According to DFT-PBEsol, Sc2AlN3 (I4/mmm) (at 4.5 GPa) (remark: without LO-TO splitting) has a highest zone-center phonon of 724 cm⁻¹.
At the DFT-r2SCAN level, CaMgAgAuZn (C2221) (remark: without LO-TO splitting) shows a highest zone-center phonon of 250 cm⁻¹.
According to BLYP, InAl2N3 (P3m1) (at 1.5 GPa) has a volume of 12.7 Å³ per atom.
According to PET-OMat-S (machine-learned potential), LaAuSn (P63mc) (+1% biaxial strain in the (0001) plane) has a lowest optical phonon at the zone centre (negative if imaginary) of 51.03 cm⁻¹.
According to TM, Ca2Ir2GaSi (P4mm) has a calculated band gap of 0.00 eV.
According to DFT-PBEsol, InSb (+3% biaxial strain in the (001) plane) has a lowest optical phonon at the zone centre (negative if imaginary) of 165.5 cm⁻¹, a mean lattice thermal conductivity at 300 K of 12.34 W/(m K), a lattice thermal conductivity across the c axis at 300 K of 12.69 W/(m K), a lattice thermal conductivity along the c axis at 300 K of 11.62 W/(m K) and a mean lattice thermal conductivity at 300 K with a single isotope of each element of 12.40 W/(m K). In the lab, InSb (F-43m) shows a thermal conductivity of 18 W/(m K) (1e+17 carriers per cm³, 273 K, n-type). In the lab, unstrained InSb (F-43m) shows a thermal conductivity of 16 W/(m K) (300 K, lattice part). In the lab, unstrained InSb (zincblende, F-43m) shows a thermal conductivity of 18 W/(m K) (298 K).
According to DFT-HSE06, SnGe7Si4 (P1) (+0.8% biaxial strain in the (001) plane) has a calculated band gap of 0.77 eV.
According to WC, AgYGaSn (Pmmm) (on the lattice of MgYGaSn) has a density of states within about 0.2 eV of the Fermi level of 0.415 states/eV per atom and a mean Fermi velocity of 7.131 10⁵ m/s.
At the PBEsol+DMFT level, Ca3CoC4 (C2/m) (+0.5% biaxial strain in the (100) plane) shows a largest lasting moment of a d shell in the paramagnet of 0.429 μB, a largest instantaneous moment of a d shell of 1.375 μB and a mass enhancement of the quasiparticles of 1.810.
According to DFT-r2SCAN, TiMoIr3Co3 (P-4m2) has a volume of 12.9 Å³ per atom.
According to DD-PBE0+SOC, Y3AgO6 (P2/m) has a calculated smallest direct gap of 2.787 eV.
According to DFT-PBEsol, Co2NiIn3 (P4/mmm) has a calculated band gap of 0.00 eV.
According to r2SCAN+rVV10+SOC, MoRh2Al (P4/mmm) has a volume of 13.7 Å³ per atom.
At the r2SCAN+D4 level, K3NaAg2Te3 (Amm2) shows a formation energy of -0.83 eV per atom.
At the r2SCAN+D3(BJ) level, SiSSe (Ima2) (+1% biaxial strain in the (010) plane) shows an energy relative to the unstrained cell of 0.891 meV/atom and a mean in-plane stress, positive in tension of 0.541 GPa.
At the DFT-r2SCAN level, SrTaIr (P4/nmm) shows a volume of 25.7 Å³ per atom.